formula  case  theory  remark  molecular adsorption energy (negative if bound) [eV]
methylated amorphous SiO<sub>2</sub> as a model for SiOCH, with 2.8 Si–CH<sub>3</sub> nm⁻² and 1.4 OH nm⁻²  butyl(dimethylamino)dimethylsilane adsorbed, 1.45 nm² cell  optB88-vdW//r2SCAN+rVV10  not checked against measurements; one patch of a glass that a learned potential made; the slab may have a lower form  -1.32
beta-Si<sub>3</sub>N<sub>4</sub> (0001) with 6.0 OH and 6.0 NH groups per nm²  dicarbonyl(methylcyclopentadienyl)(nitrosyl)molybdenum adsorbed, 1.50 nm² cell  r2SCAN+rVV10  not checked against measurements; the slab has a lower form  -0.82